Computed values

When a single Sb atom adsorbed on monolayer MoTe₂ is calculated with r2SCAN+rVV10, the shortest interatomic distance to Te at the equilibrium adsorption site (lowest in energy) is 2.70 Å, the adsorption height at the most stable site, measured from the clean surface's topmost atom is 2.58 Å, the Bader charge at the most stable site is -0.01 e and the absolute Hirshfeld spin moment of the adatom at its most stable site is 0.87 μ_B.